compound	space group	theory	volume [Å³ per atom]
Cs<sub>2</sub>Na<sub>2</sub>HfS<sub>4</sub>	C222, No. 21	MACE-MPA-0 (machine-learned potential)	34.6